| crystal | space group | theory | result |
|---|---|---|---|
| CsKPtS2 | Imm2 | r2SCAN+rVV10 | formation enthalpy -1.1 eV per atom |
| Sc4WRu5 | P4/mmm | DFT-r2SCAN | unscreened Drude plasma frequency ħω_p 4.89 eV; lowest unscreened intraband plasma energy over electric-field directions 2.82 eV; lowest plasmon excitation energy 11.51 eV; solar absorptance at zero transmittance 42 %; daylight transmission at 10 nm thickness 24 %; energy width ΔE of the hyperbolic window 0.00 eV |
| Ca2Ni4GaSn3 | P-4m2 | DFT-r2SCAN | atomic volume 19 A^3/atom |
| LiBeGaCl4 | P21/m | r2SCAN+SOC | r2SCAN band gap with spin-orbit coupling 4.24 eV |